Calculated properties

Al3B3N4As2 [Amm2] was studied in PBE+D3(BJ), where its electron effective mass equals 0.40 m₀. Within DFT-PBE, ScTiFeCo3 [P6_3/mmc] is found to have a magnetic moment of 0.63 Bohr magnetons per atom. SrZrO3 (strontium zirconate) [Amm2] (at 1.5 GPa) was studied in HSE03, where its calculated band gap equals 4.80 eV. Within MACE-MPA-0 (machine-learned potential), MgMoO3 [Cmcm] (remark: doubtful: it relaxed to a cell whose proportions differ from the given one's by over 8%; without LO-TO splitting) is found to have a highest Γ-point phonon frequency of 557 cm^-1.